Compound & Space group & Case & Functional & Atomic volume [A^3/atom] \\
\hline
PtNb$_2$S$_6$ & P$\bar{1}$ & Cm ordering & r2SCAN+D3(BJ) & 19.5 \\
TaNbVN$_3$ & P3m1 & (0001) plane strained biaxially by +1.5% & DFT-PBEsol & 10.2 \\
SrPtCd6 & P4/mmm & - & MACE-MPA-0 (machine-learned potential) & 26.0 \\
ordered Pd$_2$Ge$_{0.5}$Si$_{0.5}$ & P4/mmm & - & DFT (r2SCAN) & 15.9 \\